We ran hybrid DFT (HSE06) on W$_3$P$_2$N (R32) (remark: doubtful: it includes the strain energy of another functional's geometry) and found that its formation energy is -0.05 eV per atom.